DFT results

| compound | space group | system | theory | change in volume [%] |
|---|---|---|---|---|
| Ta5 W1 | P-3m1, #164 | at 16 GPa | r2SCAN | -6.286 |
| Cu1 P1 S3 | P42/mnm, #136 | at 2 GPa | r2SCAN | -6.147 |